[rSCAN] Sn5CdO6 [Pm] (remark: doubtful: it includes the strain energy of another functional's geometry): enthalpy of formation = -1.37 eV per atom
[HSEsol] Mg6SeTe5 [P3m1]: calculated minimum direct energy gap = 2.719 eV